First-principles data

When Cr_{i} in GaInZnO4 (R3m, #160) is calculated with r2SCAN, the nearest-neighbour Cr–O distance, charge state +3 is 2.00 Å.